1. β-Si<sub>3</sub>N<sub>4</sub>(0001) precovered with 6.0 F/nm² and 6.0 NH/nm², with 1.3 N/nm² each then replaced by 3 F, simulation cell with a 1.50 nm² cross-section parallel to the surface: r2SCAN+rVV10 (remark: a rebuilt layer, which a real surface needn't reach) vacuum level offset between the modified and unmodified surfaces (modified minus unmodified), referenced to the bulk-like region of the slab 0.42 eV
2. the aqueous oxidation of the Si-Si bond of Si(OH)2F-SiH3 (a cluster model of silicon) by H2O2, 3 further explicit waters, etchant at 1 mol/L, multistep oxidation: LC-ωPBE-D3(BJ)/SMD//B3LYP-D4 (remark: this method missed its lab check; the change with temperature is unreliable) base-10 logarithm of the per-bond Eyring rate in s⁻¹ at 80 °C and an etchant concentration of 1 mol L⁻¹ -3.9
3. clean (001) face of TiSi<sub>2</sub> in the C54 structure, reacted AlMe2Cl (inserted into a surface bond), coverage = 0.64/nm2: r2SCAN on r2SCAN+rVV10 geometries (remark: the thin slab distorts; the surface is metastable, as it has a lower form; other products may be lower) work function of the adsorbate-covered surface 3.83 eV
4. a-Al<sub>2</sub>SiO<sub>5</sub>, reaction Al-O + HF → Al-F + H-O of one molecule with one Al-O bond, at one representative 1.8 Å Al–O bond, attacked Al coordinated by 4 O, leaving O by 1 Si and 2 Al at 92° and 138° to that bond: r2SCAN on r2SCAN+rVV10 geometries (remark: not checked against measurements; a learned potential made the glass; other bonds change too; the search is unsure in glasses with a metal) energy of the molecular precursor state relative to the gas-phase molecule plus the empty glass 0.81 eV
5. amorphous oxide of In and Zn in the atomic ratio 1:1, In atom (bonded to 5 O; 3.84 Å from the defect) at an O vacancy (charge +2; the missing O was bonded to 3 In and 1 Zn; nearest metals In at 2.1 Å, Zn at 2.5 Å, In at 2.6 Å, In at 2.6 Å and In at 3.5 Å): HSE06 on r2SCAN geometries (remark: such values missed their lab check, which had only other elements; a learned potential made the glass; includes a lasting rearrangement of the glass) C_Q(¹¹⁵In) -489 MHz
6. monoclinic ZrO<sub>2</sub>, As<sub>O</sub> center, most favourable atomic arrangement for each defect charge: HSE (remark: not checked against measurements) algebraically smallest eigenvalue of P<sub>ij</sub>, the elastic dipole tensor, in the +1 charge state with E<sub>F</sub> at the valence-band edge (positive if the crystal expands) 11.4 eV, intermediate principal value of the elastic dipole tensor (positive = expansive) for charge state +1, Fermi level at the VBM 14.0 eV, largest elastic dipole eigenvalue at charge +1, Fermi energy at the valence-band maximum (positive if the lattice expands) 23.2 eV
7. gas-phase dissociative ionization e⁻ + GeH2Ph → GeH2⁺ (as loosely held pieces) + Ph + 2 e⁻: r2SCAN-D4//ωB97X-D3(BJ) (remark: not checked against measurements) thermochemical threshold at 0 K 11.57 eV
8. substitutional La on the Al site at the 180° domain wall lying in the (21-30) plane of wurtzite AlN, IDB*, kink density 1 per 2.5 cells, wall displacement via kink migration, charge 0, wall coverage one defect per 82 Å²: r2SCAN+rVV10 (remark: not checked against measurements; a deeper place may be missing) defect–domain-wall binding energy (positive = attractive) 0.081 eV